Computed values

SrCdZnO3 (space group P21/m) by r2SCAN shifted to the HSE06 gap -> calculated absorption onset relative to the band gap 0.34 eV, direct absorption onset at α = 10 μm⁻¹ 3.71 eV, direct absorption coefficient at 589 nm 0.00 per μm, theoretical maximum power conversion efficiency of a 0.5 μm thick solar cell from direct absorption 4.3 %
Rb₂YUSe₄ (space group P2/m, monoclinic) by r2SCAN+rVV10 shifted to the HSE06 gap -> calculated absorption onset relative to the band gap 0.05 eV, direct absorption onset at α = 10 μm⁻¹ 1.38 eV, direct absorption coefficient at 589 nm 7.3 per μm, theoretical maximum power conversion efficiency of a 0.5 μm thick solar cell from direct absorption 29.0 %
NaAg2PO4 (space group I-42m) by r2SCAN shifted to the HSE06 gap -> calculated absorption onset relative to the band gap 1.67 eV, direct absorption onset at α = 10 μm⁻¹ 5.19 eV, direct absorption coefficient at 589 nm 0.00 per μm, theoretical maximum power conversion efficiency of a 0.5 μm thick solar cell from direct absorption 0.7 %
Ag₃PS₃ (space group P2₁/c, monoclinic) by r2SCAN shifted to the HSE06 gap -> calculated absorption onset relative to the band gap 0.33 eV, direct absorption onset at α = 10 μm⁻¹ 2.84 eV, direct absorption coefficient at 589 nm 0.00 per μm, theoretical maximum power conversion efficiency of a 0.5 μm thick solar cell from direct absorption 10.3 %
CaSc₂Se₄ (space group P2/m, monoclinic) by r2SCAN+rVV10 shifted to the HSE06 gap -> calculated absorption onset relative to the band gap 1.11 eV, direct absorption onset at α = 10 μm⁻¹ 2.88 eV, direct absorption coefficient at 589 nm 0.083 per μm, theoretical maximum power conversion efficiency of a 0.5 μm thick solar cell from direct absorption 6.8 %
C₁₅H₁₄N₄O₄ (space group P1̄, triclinic) by r2SCAN+rVV10 shifted to the HSE06 gap -> calculated absorption onset relative to the band gap 0.04 eV, direct absorption onset at α = 10 μm⁻¹ 2.92 eV, direct absorption coefficient at 589 nm 0.00 per μm, theoretical maximum power conversion efficiency of a 0.5 μm thick solar cell from direct absorption 10.2 %
K2Au2USe4 (space group C2/m) by r2SCAN+rVV10 shifted to the HSE06 gap -> calculated absorption onset relative to the band gap 0.00 eV, direct absorption onset at α = 10 μm⁻¹ 2.29 eV, direct absorption coefficient at 589 nm 6.4 per μm, theoretical maximum power conversion efficiency of a 0.5 μm thick solar cell from direct absorption 30.2 %
Nd6N3S4Cl (space group Pnma) by r2SCAN shifted to the HSE06 gap (remark: 4f levels left out) -> calculated absorption onset relative to the band gap 0.07 eV, direct absorption onset at α = 10 μm⁻¹ 3.36 eV, direct absorption coefficient at 589 nm 1.2 per μm, theoretical maximum power conversion efficiency of a 0.5 μm thick solar cell from direct absorption 20.2 %